Computed values

tetragonal Hg2Cd in I4/mmm, no. 139, (001) face, outermost layer Hg, subsurface Cd | r2SCAN | shift of the outer Hg atoms toward the vacuum, relative to the slab midplane 0.30 angstrom
monoclinic InNbO4 in C2/m, no. 12, antisite In on the Nb sublattice (In(Nb)) | r2SCAN with HSE06 band edges (remark: further charges may be stable) | ε(-1/0) − E_v 1.30 eV | E_c − ε(-1/0) 3.76 eV | ε(-2/-1) − E_v 2.06 eV | E_c − ε(-2/-1) 2.99 eV